DFT results

Compound; System; Theory; Remark; Result
aqueous cleavage of the Ge-Ge bond of Ge(OH)2-Ge on an edge of a ten-atom cage cut from germanium and capped with H, as on a (100) face (a cluster model of germanium) by OH⁻; associative attack at 1 molar etchant, with 3 more water molecules included explicitly; ωB97M-V/SMD//B3LYP-D4; this method missed its lab check; "Gibbs energy of the reactant complex relative to the separated reactants (25 °C) 5.9 kJ/mol; Gibbs energy of the first transition state relative to the separated reactants (Ge-O forms, 25 °C) 37.8 kJ/mol; Gibbs energy of the first intermediate relative to the separated reactants (adduct, 25 °C) 29.3 kJ/mol; Gibbs energy of the second transition state relative to the separated reactants (Ge-Ge breaks, 25 °C) 54.9 kJ/mol; Gibbs energy of the second intermediate relative to the separated reactants (with the bond broken and a new group on the center, 25 °C) 30.3 kJ/mol; Gibbs energy of the third transition state relative to the separated reactants (H transfer, 25 °C) 76.0 kJ/mol"
aqueous cleavage of the Zn-O bond of Zn(OH)(H2O)2-OGa(OH)2(H2O) (a cluster model of an oxide of In, Ga, Zn or Sn, such as IGZO or ITO) by H2O2 (keeping its O-O bond); plus 3 explicit H2O, etchant conc. 1 M, route beginning with attachment of the incoming group to the metal; ωB97M-V/C-PCM//B3LYP-D4; "this method missed its lab check; includes the metal's uptake of water; the metal may hold too few waters; forms with a further bridge, which can be much lower, were left out"; "Gibbs energy of the reactant complex relative to the separated reactants (25 °C) -20.5 kJ/mol; Gibbs energy of the product complex relative to the separated reactants (25 °C) -1.3 kJ/mol"
aqueous oxidation of the Si-C bond in SiF3-CH2SiH3, a cluster model of SiC or SiCO, by the HO2⁻ anion; stepwise oxidative pathway, 1 M etchant, 3 added explicit waters; ωB97M-V/SMD//B3LYP-D4; this method missed its lab check; "Gibbs energy of the reactant complex relative to the separated reactants (25 °C) 24.2 kJ/mol; Gibbs energy of the first intermediate relative to the separated reactants (adduct, 25 °C) -34.9 kJ/mol; Gibbs energy of the second transition state relative to the separated reactants (Si-O forms, 25 °C) -11.4 kJ/mol; Gibbs energy of the second intermediate relative to the separated reactants (adduct, 25 °C) -11.5 kJ/mol; Gibbs energy of the product complex relative to the separated reactants (25 °C) -365.7 kJ/mol"
attack of H3PO4(aq) that breaks the Si–N bond of SiF3-N(SiH3)2 (a cluster representing silicon nitride); associative attack at 1 molar etchant, with 2 more water molecules included explicitly; PBE0-D3(BJ)/SMD//B3LYP-D4; this method missed its lab check; "Gibbs energy of the reactant complex relative to the separated reactants (25 °C) 26.7 kJ/mol; Gibbs energy of the first transition state relative to the separated reactants (Si-O forms, 25 °C) 42.9 kJ/mol; Gibbs energy of the first intermediate relative to the separated reactants (adduct, 25 °C) 25.6 kJ/mol; Gibbs energy of the second intermediate relative to the separated reactants (adduct, 25 °C) 22.7 kJ/mol; Gibbs energy of the third transition state relative to the separated reactants (2 H transfers, 25 °C) 28.1 kJ/mol; Gibbs energy of the third intermediate relative to the separated reactants (adduct, 25 °C) 14.0 kJ/mol"
aqueous oxidation of the Si-H bond of Si(OH)-H on an edge of a ten-atom cage cut from silicon and capped with H, as on a (100) face (a cluster model of silicon) by ClO⁻; stepwise oxidative pathway, 1 M etchant, 3 added explicit waters; r²SCAN-D4/SMD//B3LYP-D4; this method missed its lab check; "Gibbs energy of the reactant complex relative to the separated reactants (25 °C) 10.3 kJ/mol; Gibbs energy of the first transition state relative to the separated reactants (Si-O forms, 25 °C) 30.9 kJ/mol; Gibbs energy of the intermediate relative to the separated reactants (adduct, 25 °C) 26.4 kJ/mol; Gibbs energy of the second transition state relative to the separated reactants (H-O forms, Si-H breaks and O-Cl breaks, 25 °C) 20.2 kJ/mol; Gibbs energy of the product complex relative to the separated reactants (25 °C) -404.0 kJ/mol"
the aqueous cleavage of the Si-Ge bond of SiF3-Ge(GeH3)3 (a cluster model of SiGe) by HF; 3 further explicit waters, etchant at 1 mol/L, associative path; ωB97M-V/SMD//B3LYP-D4; this method missed its lab check; "Gibbs energy of the reactant complex relative to the separated reactants (25 °C) 31.5 kJ/mol; Gibbs energy of the first intermediate relative to the separated reactants (adduct, 25 °C) 9.2 kJ/mol; Gibbs energy of the second transition state relative to the separated reactants (Si-Ge breaks, 25 °C) 72.9 kJ/mol; Gibbs energy of the second intermediate relative to the separated reactants (with the bond broken and a new group on the center, 25 °C) 64.7 kJ/mol; Gibbs energy of the third transition state relative to the separated reactants (Si-O forms and H transfer, 25 °C) 66.4 kJ/mol; Gibbs energy of the product complex relative to the separated reactants (25 °C) -68.2 kJ/mol"
Ti-N bond breaking by aqueous HCl etchant on surface-oxidized Ti nitride (surface cluster model TiF3-NH2); explicit solvation by 3 extra waters, 1 molar etchant in preassociated form, bond from metal to entering group formed first; ωB97M-V/C-PCM//B3LYP-D4; "this method missed its lab check; includes the metal's uptake of water; the metal may hold too few waters"; "Gibbs energy of the reactant complex relative to the separated reactants (25 °C) -121.4 kJ/mol; Gibbs energy of the first transition state relative to the separated reactants (Ti-Cl forms and H transfer, 25 °C) -63.4 kJ/mol; Gibbs energy of the intermediate relative to the separated reactants (with the bond whole and a new group other than water on the metal, 25 °C) -121.0 kJ/mol; Gibbs energy of the second transition state relative to the separated reactants (Ti-N breaks, 25 °C) -55.4 kJ/mol; Gibbs energy of the product complex relative to the separated reactants (25 °C) -144.9 kJ/mol"
the aqueous cleavage of the Si-O bond of Si(OH)3-OC(O)CH3 (a cluster model of deposited SiO2) by H3PO4; 3 further explicit waters, etchant at 1 mol/L, associative path; PBE0-D3(BJ)/SMD//B3LYP-D4; this method missed its lab check; "Gibbs energy of the reactant complex relative to the separated reactants (25 °C) 3.1 kJ/mol; Gibbs energy of the first transition state relative to the separated reactants (Si-O forms, 25 °C) 33.6 kJ/mol; Gibbs energy of the intermediate relative to the separated reactants (adduct, 25 °C) 15.1 kJ/mol; Gibbs energy of the product complex relative to the separated reactants (25 °C) -22.8 kJ/mol"
aqueous cleavage of the Si-Ge bond of SiH2-Ge on an edge of a ten-atom cage cut from silicon and capped with H, as on a (100) face, with Si elsewhere (a cluster model of SiGe) by water; in neat water with 3 additional explicit waters, direct route without adduct formation; LC-ωPBE-D3(BJ)/SMD//B3LYP-D4; this method missed its lab check; "Gibbs energy of the reactant complex relative to the separated reactants (25 °C) 17.0 kJ/mol; Gibbs energy of the first transition state relative to the separated reactants (Si-O forms, Si-Ge breaks and 2 H transfers, 25 °C) 111.5 kJ/mol; Gibbs energy of the intermediate relative to the separated reactants (with the bond broken and a new group on the center, 25 °C) 107.0 kJ/mol; Gibbs energy of the second transition state relative to the separated reactants (2 H transfers, 25 °C) 109.6 kJ/mol; Gibbs energy of the product complex relative to the separated reactants (25 °C) -2.9 kJ/mol"
Zr–O bond scission in Zr(OH)3-OZr(OH)3, a molecular model of ZrO2, via acidic hydrolysis with H3O⁺ in water; extra explicit H2O: 2, etchant: 1 mol/L, reaction type: hydrolysis; LC-ωPBE-D3(BJ)/SMD//B3LYP-D4; "this method missed its lab check; includes the metal's uptake of water; the metal may hold too few waters; forms with a further bridge, which can be much lower, were left out"; "Gibbs energy of the reactant complex relative to the separated reactants (25 °C) -92.6 kJ/mol; Gibbs energy of the transition state relative to the separated reactants (Zr-O breaks, 25 °C) -46.2 kJ/mol; Gibbs energy of the product complex relative to the separated reactants (25 °C) -58.3 kJ/mol"
F⁻-induced Si–N bond scission in Si(OH)3-NHSi(NH2)3 (a cluster representing silicon nitride) in water; associative attack at 1 molar etchant, with 3 more water molecules included explicitly; ωB97M-V/SMD//B3LYP-D4; this method missed its lab check; "Gibbs energy of the reactant complex relative to the separated reactants (25 °C) 17.0 kJ/mol; Gibbs energy of the first transition state relative to the separated reactants (Si-F forms, 25 °C) 46.7 kJ/mol; Gibbs energy of the first intermediate relative to the separated reactants (adduct, 25 °C) 37.1 kJ/mol; Gibbs energy of the second transition state relative to the separated reactants (2 H transfers, 25 °C) 72.2 kJ/mol; Gibbs energy of the second intermediate relative to the separated reactants (adduct, 25 °C) 44.9 kJ/mol; Gibbs energy of the third transition state relative to the separated reactants (Si-N breaks, 25 °C) 53.2 kJ/mol"
the aqueous cleavage of the Si-Si bond of SiH-Si at a corner of a ten-atom cage cut from silicon and capped with H, as on a (111) face (a cluster model of silicon) by HF2⁻ with NH4⁺; 3 further explicit waters, etchant at 1 mol/L, its parts already together, associative path; PBE0-D3(BJ)/SMD//B3LYP-D4; this method missed its lab check; "Gibbs energy of the reactant complex relative to the separated reactants (25 °C) 26.3 kJ/mol; Gibbs energy of the first transition state relative to the separated reactants (Si-F forms and 2 H transfers, 25 °C) 77.1 kJ/mol; Gibbs energy of the first intermediate relative to the separated reactants (adduct, 25 °C) 70.8 kJ/mol; Gibbs energy of the second intermediate relative to the separated reactants (with the bond broken and a new group on the center, 25 °C) 108.5 kJ/mol; Gibbs energy of the third transition state relative to the separated reactants (2 H transfers, 25 °C) 117.4 kJ/mol; Gibbs energy of the product complex relative to the separated reactants (25 °C) -7.9 kJ/mol"